{"compound": "GaEt3 adsorbed on bare monoclinic HfO2(001)", "system": "undissociated, 0.95 molecules/nm²", "method": "rev-vdW-DF2//r2SCAN+rVV10", "remark": "not checked against measurements; the surface is metastable, as it has a lower form", "adsorption energy (negative if bound) [eV]": -1.49}
{"compound": "SiH2I2 adsorbed on Si-terminated Mo3Si(110) precovered with 8.9 Cl per nm²", "system": "1.35 nm² cell", "method": "r2SCAN+rVV10//rev-vdW-DF2", "remark": "the same calculation in rev-vdW-DF2 missed its lab check on clean surfaces; it may split as it lands", "adsorption energy E_ads (negative = bound) [eV]": -0.42}
{"compound": "Ni(tmeda)Cl2 adsorbed on Al/Ni-terminated NiAl(110) precovered with 5.5 C2H5 per nm²", "system": "1.64 nm² cell, tmeda: tetramethylethylenediamine", "method": "optB88-vdW//rev-vdW-DF2", "remark": "the same calculation in rev-vdW-DF2 missed its lab check on clean surfaces; the layer has a lower arrangement that the search missed; the search may have missed a lower arrangement of the layer", "adsorption energy E_ads (negative = bound) [eV]": -1.24, "change in adsorption energy relative to the clean surface (positive = weaker binding) [eV]": 0.53}
{"compound": "Sn(NMe2)4 adsorbed on bare bixbyite In2O3(111)", "system": "coverage 0.56 per nm², intact", "method": "rev-vdW-DF2//r2SCAN+rVV10", "remark": "not checked against measurements; a bond of the surface opens", "adsorption energy (negative if bound) [eV]": -2.49}
{"compound": "SiH₄ on IrSi(011) (axes b < a < c), Si termination, precovered with 5.1 F per nm²", "system": "supercell area of 1.57 nm²", "method": "RPBE//rev-vdW-DF2", "remark": "the same calculation in rev-vdW-DF2 missed its lab check on clean surfaces; an adsorbed state may be short-lived; it may split as it lands", "adsorption energy E_ads (negative = bound) [eV]": 0.03}
{"compound": "Al(iPr-amd)(CH₃)₂/Ni₂Al₃(101̄1) (Al-terminated)", "system": "iPr-amd: N,N'-diisopropylacetamidinate", "method": "rev-vdW-DF2", "remark": "this method missed its lab check; some starts fell apart, so it may be short-lived", "adsorption energy E_ads (negative = bound) [eV]": -1.73, "formation energy ΔEf with respect to solid aluminum and gaseous CH₄, NH₃ and H₂ [eV]": 4.95}
{"compound": "RuCp2 adsorbed on fluorinated anatase TiO2(001), with 4.7 terminal F per nm²", "system": "coverage 0.78 per nm², intact", "method": "rev-vdW-DF2//r2SCAN+rVV10", "remark": "not checked against measurements; the real surface's reconstruction is left out", "adsorption energy (negative if bound) [eV]": -0.60}
{"compound": "SiF₄ adsorbed on GaN(0001) with OH on 3/4 of the top Ga atoms and H₂O on the remaining 1/4", "system": "undissociated, 0.95 molecules/nm²", "method": "r2SCAN+rVV10", "remark": "not checked against measurements; the slab has an unscreened polarization field; the surface is metastable, as it has a lower form; a bond of the surface opens", "adsorption energy (negative if bound) [eV]": -1.06}
{"compound": "[CH3][N]1[SiH]2[N]([CH3])[C]12[CH3] adsorbed on Ni(111)", "method": "RPBE//rev-vdW-DF2", "remark": "the same calculation in rev-vdW-DF2 missed its lab check; some starts fell apart, so it may be short-lived", "adsorption energy E_ads (negative = bound) [eV]": -2.44, "formation energy w.r.t. CH₄(g) + NH₃(g) + SiH₄(g) + H₂(g) [eV]": 3.85}
{"compound": "SiH₃N(CH₃)₂/Si-covered δ-Ni₂Si(100) (b < a < c, Ni-terminated, 13.4 Si/nm²)", "system": "supercell area of 1.05 nm²", "method": "r2SCAN+rVV10//rev-vdW-DF2", "remark": "the same calculation in rev-vdW-DF2 missed its lab check on clean surfaces; the surface itself rearranges", "adsorption energy E_ads (negative = bound) [eV]": -1.29}
{"compound": "CH₄/β-Si₃N₄(101̄0) with 4.5 NH₂ and 4.5 NH per nm²", "system": "undissociated, 0.76 molecules/nm²", "method": "r2SCAN+rVV10", "remark": "not checked against measurements", "adsorption energy (negative if bound) [eV]": -0.20}
{"compound": "CH₃ on Si-terminated C54 TiSi₂(111) with preadsorbed C₆H₆ (1.7 nm⁻²)", "system": "supercell area of 1.82 nm²", "method": "optB88-vdW//rev-vdW-DF2", "remark": "the same calculation in rev-vdW-DF2 missed its lab check on clean surfaces", "adsorption energy E_ads (negative = bound) [eV]": -2.11}
{"compound": "MeOH adsorbed on AlN(10-10), with one OH on each top Al and one H on each top N", "system": "undissociated, 1.08 molecules/nm²", "method": "ωB97M-V//r2SCAN+rVV10", "remark": "not checked against measurements; the surface is metastable, as it has a lower form", "adsorption energy (negative if bound) [eV]": -0.64}
{"compound": "Pt(MeCp)Me3 adsorbed on bare In0.5Ga0.5As(110)", "system": "undissociated, 0.69 molecules/nm²", "method": "ωB97M-V//r2SCAN+rVV10", "remark": "the same calculation in r2SCAN+rVV10 missed its lab check; partly dissociated, with a bond stretched by over 18%; the alloy is an ordered stand-in", "adsorption energy (negative if bound) [eV]": -0.81}
{"compound": "TiBr₄/Al-terminated Al₃Ti(110) with an Br precoverage of 7.1 nm⁻²", "system": "supercell area of 1.4 nm²", "method": "rev-vdW-DF2", "remark": "this method missed its lab check on clean surfaces; the surface itself rearranges; the layer has a lower arrangement that the search missed; may include a further rebuilding of the surface", "adsorption energy E_ads (negative = bound) [eV]": -0.44}
{"compound": "ZrCl4 adsorbed on bare InAs(110)", "system": "coverage 0.64 per nm², intact", "method": "r2SCAN+rVV10", "remark": "this method missed its lab check", "adsorption energy (negative if bound) [eV]": -1.31}
{"compound": "AlH₂I on the (001) face of Al/Cu-terminated η2-CuAl in the b < c < a setting", "method": "RPBE//rev-vdW-DF2", "remark": "the same calculation in rev-vdW-DF2 missed its lab check", "adsorption energy E_ads (negative = bound) [eV]": -1.69, "formation energy relative to Al(s), HI(g) and H₂(g) [eV]": -1.80}
{"compound": "Zr(NEtMe)4 adsorbed on bare Ti(0001)", "system": "undissociated, 0.64 molecules/nm²", "method": "rev-vdW-DF2", "remark": "the same calculation in r2SCAN+rVV10 missed its lab check; at best metastable, as a reacted form is lower in r2SCAN+rVV10", "adsorption energy (negative if bound) [eV]": -3.61}
{"compound": "C₂H₄ adsorbed on Cl-terminated Si(111), with one Cl on each top Si atom", "system": "undissociated, 0.87 molecules/nm²", "method": "HSE06-D3//r2SCAN+rVV10", "remark": "not checked against measurements", "adsorption energy (negative if bound) [eV]": -0.18}
{"compound": "iPrOH adsorbed on α-cristobalite SiO2(101) with 4.9 F per nm²", "system": "undissociated, 0.61 molecules/nm²", "method": "HSE06-D3//r2SCAN+rVV10", "remark": "not checked against measurements", "adsorption energy (negative if bound) [eV]": -0.48}
{"compound": "SiHCl₃ adsorbed on the Br-precovered (6.5 nm⁻²), Si-terminated (112) surface of tetragonal MoSi₂", "system": "supercell area of 1.24 nm²", "method": "RPBE//rev-vdW-DF2", "remark": "the same calculation in rev-vdW-DF2 missed its lab check on clean surfaces; the surface itself rearranges; the layer rearranges into a lower form than its reference", "adsorption energy E_ads (negative = bound) [eV]": 0.18, "change in adsorption energy relative to the clean surface (positive = weaker binding) [eV]": -0.05}
{"compound": "Al(CH3CH(CH2)CH3)3 adsorbed on Al/Sc-terminated Al3Sc(111) precovered with 5.4 I per nm²", "system": "supercell area of 2.03 nm²", "method": "rev-vdW-DF2", "remark": "this method missed its lab check on clean surfaces", "adsorption energy E_ads (negative = bound) [eV]": -0.78}
{"compound": "SiMe3(NHSiMe3) adsorbed on bare rutile SnO2(110)", "system": "undissociated, 0.78 molecules/nm²", "method": "HSE06-D3//r2SCAN+rVV10", "remark": "not checked against measurements; depends on the slab's thickness; at best metastable, as a reacted form is lower in r2SCAN+rVV10", "adsorption energy (negative if bound) [eV]": -2.42}
{"compound": "SiH₂I₂ adsorbed on monolayer WS₂ (freestanding)", "system": "undissociated, 0.72 molecules/nm²", "method": "HSE06-D3//r2SCAN+rVV10", "remark": "not checked against measurements", "adsorption energy (negative if bound) [eV]": -0.82}
{"compound": "CH3 adsorbed on Al-terminated RuAl(100) precovered with 22.3 Ru per nm²", "system": "1.07 nm² cell", "method": "rev-vdW-DF2", "remark": "this method missed its lab check on clean surfaces; the surface itself rearranges; the layer rearranges into a lower form than its reference; the layer is metastable", "adsorption energy E_ads (negative = bound) [eV]": -2.86, "change in adsorption energy relative to the clean surface (positive = weaker binding) [eV]": -0.51}
{"compound": "HNMe2 adsorbed on hydroxylated tetragonal SrTiO3(001), SrO-ended, with 3.3 OH that bridge two Sr and 3.3 lattice OH per nm²", "system": "undissociated, 0.83 molecules/nm²", "method": "rev-vdW-DF2//r2SCAN+rVV10", "remark": "not checked against measurements; the real surface's reconstruction is left out; the surface is metastable, as it has a lower form", "adsorption energy (negative if bound) [eV]": -0.76}
{"compound": "InMe3 adsorbed on bare monoclinic WO3(001)", "system": "undissociated, 0.92 molecules/nm²", "method": "RPBE-D3//r2SCAN+rVV10", "remark": "not checked against measurements; partly dissociated, with a bond stretched by over 18%; at best metastable, as a reacted form is lower in r2SCAN+rVV10", "adsorption energy (negative if bound) [eV]": -0.42}
{"compound": "TMSCl on clean IrO₂(110)", "system": "undissociated, 0.83 molecules/nm²", "method": "rev-vdW-DF2", "remark": "the same calculation in r2SCAN+rVV10 missed its lab check; the thin slab distorts; at best metastable, as a reacted form is lower in r2SCAN+rVV10", "adsorption energy (negative if bound) [eV]": -1.85}
{"compound": "SiHCl₃ on MnP-type RhSi(011) (axes b < a < c), Si termination, precovered with 10.1 F per nm²", "system": "supercell area of 1.58 nm²", "method": "optB88-vdW//rev-vdW-DF2", "remark": "the same calculation in rev-vdW-DF2 missed its lab check on clean surfaces; the surface itself rearranges; the layer rearranges into a lower form than its reference; may include a further rebuilding of the surface", "adsorption energy E_ads (negative = bound) [eV]": -0.63}
{"compound": "N₂ adsorbed on the Ru(0001) surface precovered with 2.9 × 10^14 CH₂CHCH₂/cm²", "system": "supercell area of 1.02 nm²", "method": "RPBE//rev-vdW-DF2", "remark": "the same calculation in rev-vdW-DF2 missed its lab check on clean surfaces", "adsorption energy E_ads (negative = bound) [eV]": -0.14, "change in adsorption energy relative to the clean surface (positive = weaker binding) [eV]": 0.17}
{"compound": "Al(CH₃)₂Cl adsorbed on the CH₃-precovered (7.8 nm⁻²), Al/Ir-terminated IrAl(110) surface", "system": "supercell area of 1.02 nm²", "method": "optB88-vdW//rev-vdW-DF2", "remark": "the same calculation in rev-vdW-DF2 missed its lab check on clean surfaces", "adsorption energy E_ads (negative = bound) [eV]": -0.69}
{"compound": "adsorbed CHF₃ on clean MgO(100)", "system": "undissociated, 0.71 molecules/nm²", "method": "rev-vdW-DF2//r2SCAN+rVV10", "remark": "not checked against measurements", "adsorption energy (negative if bound) [eV]": -0.23}